Ag8As [I4/mmm], Li substituting for Ag (next to 11 Ag and 1 As), 1 in 24 by HSE06 → near-Fermi-level density of states (DOS, window half-width ≈ 0.4 eV) 0.251 states/eV per atom
La$_{2}$PdNi$_{3}$Ga$_{4}$ [P-4m2], neutral V$_{Ga}$ defect (site 2 of 3), 30-atom supercell, elemental reference states by SOGGA11 (remark: doubtful: it includes the strain energy of another functional's geometry) → defect formation enthalpy ΔH$_{f}$ 1.68 eV
ZrNb$_{2}$WN$_{4}$ [P3m1], (11-20) facet, film thickness 7.4 Å by PBEsol → near-Fermi-level density of states (DOS, window half-width ≈ 0.2 eV) 0.500 states/eV per atom
NbW$_{6}$ [C2/m] by PBEsol → near-Fermi-level density of states (DOS, window half-width ≈ 0.4 eV) 0.414 states/eV per atom